A rhenium-on-cadmium substitution (Re(Cd)) in CdMg₃Te₄ [P4̄3m] (alloy with ordered site occupancies) was studied in DD-RSH-CAM, where its upper limit of the stable charge-state range equals 2 e and its lowest thermodynamically stable charge state equals 0.00 e. Within DD-RSH-CAM, a niobium-on-aluminum substitution (Nb(Al)) in AlGa₇As₈ [F4̄3m] (alloy with ordered site occupancies) is found to have an upper limit of the stable charge-state range of 1 e and a lowest thermodynamically stable charge state of 0.00 e. An indium-on-bismuth substitution (In(Bi)) in rhombohedral Bi₂Te₃ was studied in DD-RSH-CAM (remark: a further charge may be stable; a charge may not be stable; this method missed its lab check), where its upper limit of the stable charge-state range equals 0.00 e and its lowest thermodynamically stable charge state equals -1 e. A niobium-on-carbon substitution (Nb(C)) in Si₂CN₄ [Aea2] was studied in r2SCAN with HSE06 band edges (remark: this method missed its lab check), where its upper limit of the stable charge-state range equals 2 e. Within HSE06 hybrid DFT, an iridium-on-aluminum substitution (Ir(Al)) in AlGaSb₂ [P4̄m2] (alloy with ordered site occupancies) (remark: a lower state may be missing) is found to have an upper limit of the stable charge-state range of 1 e. Within r2SCAN+rVV10 with HSE06 band edges, an interstitial palladium atom (Pdᵢ) in α-As₂Te₃ (remark: a lower state may be missing; a further charge may be stable; a charge may not be stable; this method missed its lab check) is found to have an upper limit of the stable charge-state range of 2 e and a lowest thermodynamically stable charge state of 0.00 e. A zinc-on-titanium substitution (Zn(Ti)) in rhombohedral TiBaO₃ was studied in r2SCAN with HSE06 band edges (remark: a further charge may be stable), where its upper limit of the stable charge-state range equals 0.00 e and its lowest thermodynamically stable charge state equals -2 e. Si on Al's site in Ga3AlP4 [P-43m] (an ordered alloy) was studied in r2SCAN with HSE06 band edges (remark: this method missed its lab check), where its upper limit of the stable charge-state range equals 1 e and its lowest thermodynamically stable charge state equals 0.00 e. An arsenic-on-tellurium substitution (As(Te)) in BiSbTe₃ [P2/m] (ordered alloy, 2n site, 1 Sb + 2 Bi nearest neighbours at a mean 3.04 Å) was studied in r2SCAN+rVV10 with HSE06 band edges (remark: this method missed its lab check), where its upper limit of the stable charge-state range equals 0.00 e and its lowest thermodynamically stable charge state equals -1 e. Within HSE06 hybrid DFT, a carbon-on-magnesium substitution (C(Mg)) in rutile MgF₂ is found to have an upper limit of the stable charge-state range of 2 e and a lowest thermodynamically stable charge state of -2 e. B on Si's site in 3C-SiC [F-43m] was studied in DD-RSH-CAM (remark: a further charge may be stable; this method missed its lab check), where its upper limit of the stable charge-state range equals 0.00 e and its lowest thermodynamically stable charge state equals -1 e. Interstitial P in Zn4SeS3 [P-43m] (an ordered alloy) was studied in r2SCAN with HSE06 band edges (remark: a lower state may be missing), where its upper limit of the stable charge-state range equals 3 e and its lowest thermodynamically stable charge state equals -1 e. An interstitial cobalt atom (Coᵢ) in rutile GeO₂ was studied in r2SCAN with HSE06 band edges (remark: a further charge may be stable; a lower state may be missing), where its upper limit of the stable charge-state range equals 3 e and its lowest thermodynamically stable charge state equals 0.00 e. Within HSE06 hybrid DFT, a calcium-on-zirconium substitution (Ca(Zr)) in ZrHfO₄ [P1̄] (alloy with ordered site occupancies) (remark: a charge may not be stable) is found to have an upper limit of the stable charge-state range of 2 e. An yttrium-on-magnesium substitution (Y(Mg)) in ZnMgO₂ [Pmc2₁] (alloy with ordered site occupancies) was studied in DD-RSH-CAM (remark: a further charge may be stable; this method missed its lab check), where its upper limit of the stable charge-state range equals 1 e and its lowest thermodynamically stable charge state equals 0.00 e. A gallium-on-antimony substitution (Ga(Sb)) in stibnite (Sb₂S₃) (substitutional on Wyckoff letter c (multiplicity 4), sulfur coordination number 5, mean neighbour distance 2.70 Å) was studied in r2SCAN+rVV10 with HSE06 band edges (remark: a further charge may be stable; a charge may not be stable), where its upper limit of the stable charge-state range equals 0.00 e. Within HSE06 hybrid DFT, an interstitial ruthenium atom (Ruᵢ) in Dy₂O₃ [Ia3̄] (remark: a lower state may be missing; this method missed its lab check) is found to have an upper limit of the stable charge-state range of 4 e and a lowest thermodynamically stable charge state of -2 e. Within r2SCAN+rVV10 with HSE06 band edges, a potassium-on-arsenic substitution (K(As)) in As₂Se₃ [C2/m] (Wyckoff letter i, multiplicity 4, bonded to 3 Se, mean bond length 2.47 Å) (remark: a further charge may be stable; this method missed its lab check) is found to have an upper limit of the stable charge-state range of 0.00 e and a lowest thermodynamically stable charge state of -2 e. Within r2SCAN+rVV10 with HSE06 band edges, an interstitial magnesium atom (Mgᵢ) in antimonselite (Sb₂Se₃) (remark: a further charge may be stable; a lower state may be missing) is found to have an upper limit of the stable charge-state range of 2 e and a lowest thermodynamically stable charge state of 0.00 e. Within DD-RSH-CAM, a hydrogen-on-selenium substitution (H(Se)) in Ge₄Se₃S [P1̄] (ordered compound, not a random alloy, Wyckoff site 2i, 3 × Ge at d_avg = 2.57 Å) (remark: this method missed its lab check) is found to have an upper limit of the stable charge-state range of 1 e and a lowest thermodynamically stable charge state of -1 e. Within DD-RSH-CAM, an interstitial sodium atom (Naᵢ) in Al₃GaP₄ [P4̄3m] (alloy with ordered site occupancies) (remark: a lower state may be missing; this method missed its lab check) is found to have an upper limit of the stable charge-state range of 1 e and a lowest thermodynamically stable charge state of 0.00 e. A phosphorus-on-tantalum substitution (P(Ta)) in ferroelectric TaLiO₃ [R3c] was studied in r2SCAN with HSE06 band edges (remark: the carriers may be the host's own; a charge may not be stable; a further charge may be stable), where its upper limit of the stable charge-state range equals 4 e. A palladium-on-zinc substitution (Pd(Zn)) in SnZn₂O₄ [P4₁22] (Wyckoff 4a site, 6-fold coordinated by O, mean neighbour distance 2.13 Å) was studied in r2SCAN with HSE06 band edges (remark: a further charge may be stable), where its upper limit of the stable charge-state range equals 2 e and its lowest thermodynamically stable charge state equals 0.00 e. Within HSE06 hybrid DFT, Na on Al's site in Al8SbAs7 [F-43m] (an ordered alloy, on the 16e site with 4 As neighbours at a mean 2.48 Å) (remark: a further charge may be stable) is found to have an upper limit of the stable charge-state range of 0.00 e and a lowest thermodynamically stable charge state of -2 e.